crystal, symmetry, case, theory, theoretical band gap [eV], experiment
Cd5S4Te, #156, on the lattice of Hg5S4Te, HSE06, 0.62, "CdS0.8Te0.2 (alloy, wurtzite, P63mc): optical gap 2.0 eV (film, direct allowed transition, optical transmission)"